DFT results

## KHgAs [P63/mmc]
HSEsol results
energy of formation: -0.43 eV per atom

## Cs2CaTa2O7 [I4/mmm, #139]
r2SCAN+rVV10 results
energy of formation: -2.98 eV per atom

## LiIrIn4 [Cmme, #67]
r2SCAN results
energy of formation: -0.21 eV per atom

## HfNCl [R-3m]
r2SCAN+rVV10 results
energy of formation: -2.20 eV per atom

## BaBOF3 [Cc]
PBE results
energy of formation: -3.29 eV per atom

## blossite (Cu2V2O7)
r2SCAN+U results
energy of formation: -1.79 eV per atom

## KMnS2 [I-42d]
r2SCAN results
energy of formation: -1.10 eV per atom

## KCu2Sb2 [I4/mmm, #139]
r2SCAN+rVV10 results
energy of formation: -0.18 eV per atom

## SrNi3O6 [R-3c, #167]
r2SCAN+U results
energy of formation: -1.41 eV per atom

## NaBaFe2O6 [Fm-3m, #225]
r2SCAN results
energy of formation: -1.75 eV per atom

## Sr3MnTe4 [R-3m, #166]
r2SCAN+rVV10 results
energy of formation: -1.61 eV per atom

## CaIn2O4 [Fd-3m, #227]
r2SCAN+rVV10 results
energy of formation: -2.30 eV per atom